Computed values

MACE-MPA-0 (machine-learned potential) gives TaNbAsP (space group P3m1) a lowest optical phonon at the zone centre (negative if imaginary) of 117.3 cm⁻¹.

PET-OMat-S (machine-learned potential) predicts that PbSnSSe (space group R3m) has a lowest optical phonon at the zone centre (negative if imaginary) of 21.51 cm⁻¹.

SevenNet-0 (machine-learned potential) gives HgZnS2 (space group P3m1, #156) a lowest optical phonon at the zone centre (negative if imaginary) of 45.87 cm⁻¹.

EAM (force field) predicts that Ni2Cu3 (space group C2/m) has a lowest optical phonon at the zone centre (negative if imaginary) of 130.0 cm⁻¹.

LDA predicts that Ti2SiGe (space group C2/m, #12) has a lowest optical phonon at the zone centre (negative if imaginary) of 79.56 cm⁻¹.

SevenNet-l3i5 (machine-learned potential) gives CoAgCu3 (space group Imm2, #44) a lowest optical phonon at the zone centre (negative if imaginary) of 70.52 cm⁻¹.

PBEsol gives InBP2 (space group P3m1, #156) a lowest optical phonon at the zone centre (negative if imaginary) of 72.17 cm⁻¹.

PBE+D3(BJ) gives YZrCl2 (space group R3m, #160) a lowest optical phonon at the zone centre (negative if imaginary) of 77.90 cm⁻¹.

EAM (force field) gives CoPdNi (space group I4mm, #107) a lowest optical phonon at the zone centre (negative if imaginary) of 136.6 cm⁻¹.

PET-OMAD-S (machine-learned potential) gives Ca2GaSb (space group Amm2, #38) a lowest optical phonon at the zone centre (negative if imaginary) of 70.56 cm⁻¹.

PBE predicts that In2SeS (space group Pmn2_1, #31) has a lowest optical phonon at the zone centre (negative if imaginary) of 35.26 cm⁻¹.

MACE-MPA-0 (machine-learned potential) gives InGa2Al2Sb5 (space group R3m, #160) a lowest optical phonon at the zone centre (negative if imaginary) of 29.52 cm⁻¹.